Simulation summary

Q: What does r2SCAN+rVV10 give for amorphous arsenic-tellurium-selenium-sulfur (5 at.% As, 78 at.% Te, 6 at.% Se and 11 at.% S) (remark: a learned potential made the glass)?
A: The specific heat capacity in the harmonic approximation at 100 K is 0.181 J g⁻¹ K⁻¹, the specific heat capacity in the harmonic approximation at 150 K is 0.201 J g⁻¹ K⁻¹, the specific heat capacity in the harmonic approximation at 200 K is 0.209 J g⁻¹ K⁻¹, the specific heat capacity in the harmonic approximation at 250 K is 0.214 J g⁻¹ K⁻¹, the specific heat capacity in the harmonic approximation at 300 K is 0.217 J g⁻¹ K⁻¹ and the specific heat capacity in the harmonic approximation at 400 K is 0.220 J g⁻¹ K⁻¹.

Q: What does r2SCAN+rVV10 give for amorphous La-Nb-Hf-O (cation ratio La:Nb:Hf = 38:34:28) (remark: a learned potential made the glass)?
A: The specific heat capacity in the harmonic approximation at 100 K is 0.158 J g⁻¹ K⁻¹, the specific heat capacity in the harmonic approximation at 150 K is 0.229 J g⁻¹ K⁻¹, the specific heat capacity in the harmonic approximation at 200 K is 0.282 J g⁻¹ K⁻¹, the specific heat capacity in the harmonic approximation at 250 K is 0.321 J g⁻¹ K⁻¹, the specific heat capacity in the harmonic approximation at 300 K is 0.349 J g⁻¹ K⁻¹ and the specific heat capacity in the harmonic approximation at 400 K is 0.384 J g⁻¹ K⁻¹.

Q: What does r2SCAN+rVV10 give for amorphous Hf59Si41 oxynitride with 33% N (remark: a learned potential made the glass)?
A: The specific heat capacity in the harmonic approximation at 500 K is 0.399 J g⁻¹ K⁻¹ and the specific heat capacity in the harmonic approximation at 600 K is 0.418 J g⁻¹ K⁻¹.

Q: What does r2SCAN+rVV10 give for amorphous Ta-Zr-La-O (cation ratio Ta:Zr:La = 50:30:20) (remark: a learned potential made the glass)?
A: The specific heat capacity in the harmonic approximation at 500 K is 0.389 J g⁻¹ K⁻¹ and the specific heat capacity in the harmonic approximation at 600 K is 0.402 J g⁻¹ K⁻¹.

Q: What does r2SCAN+rVV10 give for amorphous Al-Ti-Y-O (cation ratio Al:Ti:Y = 55:30:15) (remark: a learned potential made the glass)?
A: The specific heat capacity in the harmonic approximation at 100 K is 0.219 J g⁻¹ K⁻¹, the specific heat capacity in the harmonic approximation at 150 K is 0.366 J g⁻¹ K⁻¹, the specific heat capacity in the harmonic approximation at 200 K is 0.490 J g⁻¹ K⁻¹, the specific heat capacity in the harmonic approximation at 250 K is 0.587 J g⁻¹ K⁻¹, the specific heat capacity in the harmonic approximation at 300 K is 0.663 J g⁻¹ K⁻¹ and the specific heat capacity in the harmonic approximation at 400 K is 0.763 J g⁻¹ K⁻¹.

Task: estimate the r2SCAN+rVV10 result for amorphous Hf-Sc-Zr-O (cation ratio Hf:Sc:Zr = 54:25:21) (remark: a learned potential made the glass).
Answer: specific heat capacity in the harmonic approximation at 500 K 0.409 J g⁻¹ K⁻¹ and specific heat capacity in the harmonic approximation at 600 K 0.422 J g⁻¹ K⁻¹

Task: estimate the r2SCAN+rVV10 result for amorphous Zn-Ga-Si-Ge-O (cation ratio Zn:Ga:Si:Ge = 50:27:17:6) (remark: a learned potential made the glass).
Answer: specific heat capacity in the harmonic approximation at 100 K 0.234 J g⁻¹ K⁻¹, specific heat capacity in the harmonic approximation at 150 K 0.336 J g⁻¹ K⁻¹, specific heat capacity in the harmonic approximation at 200 K 0.416 J g⁻¹ K⁻¹, specific heat capacity in the harmonic approximation at 250 K 0.477 J g⁻¹ K⁻¹, specific heat capacity in the harmonic approximation at 300 K 0.523 J g⁻¹ K⁻¹ and specific heat capacity in the harmonic approximation at 400 K 0.586 J g⁻¹ K⁻¹

Q: What does r2SCAN+rVV10 give for amorphous Hf60W40 oxide (remark: a learned potential made the glass; the cells have voids)?
A: The specific heat capacity in the harmonic approximation at 500 K is 0.340 J g⁻¹ K⁻¹ and the specific heat capacity in the harmonic approximation at 600 K is 0.352 J g⁻¹ K⁻¹.

Task: estimate the r2SCAN+rVV10 result for amorphous ITZO (Zn:Sn:In = 38:33:29) (remark: a learned potential made the glass).
Answer: specific heat capacity in the harmonic approximation at 100 K 0.181 J g⁻¹ K⁻¹, specific heat capacity in the harmonic approximation at 150 K 0.262 J g⁻¹ K⁻¹, specific heat capacity in the harmonic approximation at 200 K 0.323 J g⁻¹ K⁻¹, specific heat capacity in the harmonic approximation at 250 K 0.368 J g⁻¹ K⁻¹, specific heat capacity in the harmonic approximation at 300 K 0.401 J g⁻¹ K⁻¹ and specific heat capacity in the harmonic approximation at 400 K 0.441 J g⁻¹ K⁻¹

Q: What does r2SCAN+rVV10 give for amorphous Ti-Nb-Ta-O (cation ratio Ti:Nb:Ta = 74:20:6) (remark: a learned potential made the glass)?
A: The specific heat capacity in the harmonic approximation at 500 K is 0.695 J g⁻¹ K⁻¹ and the specific heat capacity in the harmonic approximation at 600 K is 0.721 J g⁻¹ K⁻¹.

Q: What does r2SCAN+rVV10 give for amorphous germanium-phosphorus-tellurium-sulfur (13 at.% Ge, 10 at.% P, 37 at.% Te and 40 at.% S) (remark: a learned potential made the glass; the alloy has partly unmixed)?
A: The specific heat capacity in the harmonic approximation at 100 K is 0.213 J g⁻¹ K⁻¹, the specific heat capacity in the harmonic approximation at 150 K is 0.258 J g⁻¹ K⁻¹, the specific heat capacity in the harmonic approximation at 200 K is 0.286 J g⁻¹ K⁻¹, the specific heat capacity in the harmonic approximation at 250 K is 0.302 J g⁻¹ K⁻¹, the specific heat capacity in the harmonic approximation at 300 K is 0.313 J g⁻¹ K⁻¹ and the specific heat capacity in the harmonic approximation at 400 K is 0.325 J g⁻¹ K⁻¹.

Q: What does r2SCAN+rVV10 give for amorphous Si-Y-P-O (cation ratio Si:Y:P = 66:23:11) (remark: a learned potential made the glass)?
A: The specific heat capacity in the harmonic approximation at 500 K is 0.804 J g⁻¹ K⁻¹ and the specific heat capacity in the harmonic approximation at 600 K is 0.852 J g⁻¹ K⁻¹.